{"compound": "CeRu2As2", "space_group": "I4/mmm", "system": "+2% biaxial strain in the (001) plane, other dimensions held", "method": "DFT-LDA", "density of states within about 0.2 eV of the Fermi level [states/eV per atom]": 1.702, "spin polarisation near the Fermi level [%]": 52.91, "largest spin moment on one atom [μB]": 0.513}
{"compound": "Bi3NiPt", "space_group": "P2_1/m", "system": "[001] axis strained uniaxially by -1.5%", "method": "SG4", "density of states within about 0.2 eV of the Fermi level [states/eV per atom]": 0.539}
{"compound": "Ge2Hf3", "space_group": "P4/mbm", "method": "HSE03+SOC", "density of states within about 0.2 eV of the Fermi level [states/eV per atom]": 0.543}
{"compound": "LaRu2Si2", "space_group": "I4/mmm", "system": "in the URu2Si2 lattice", "method": "r²SCAN", "density of states within about 0.2 eV of the Fermi level [states/eV per atom]": 0.404}